First-principles data

crystal, symmetry, method, shortest Mo–O bond length [Å], shortest Y–O bond length [Å], shortest Ra–O bond length [Å]
Ra3Y2MoO9, P-3m1, r²SCAN, 1.93, 2.16, 2.98